Calculations on Ag2Sc2SnS6 in C2/m with r2SCAN yield a ΔHf of -1.15 eV/atom.